First-principles data

BiAsTe3 (Pnma, #62) by r²SCAN+D4 -> net moment 0.00 μB/atom
Ca7Mg24ZnO32 (Fmmm, #69) by r²SCAN0 -> net moment 0.00 μB/atom
Ca2Ni9Ga (Cmmm, #65) by DFT-r2SCAN (remark: the magnetic order is undecided) -> net moment 0.27 μB/atom
Ba3ZnGe2 (Pnma, #62) by r²SCAN+rVV10 -> net moment 0.00 μB/atom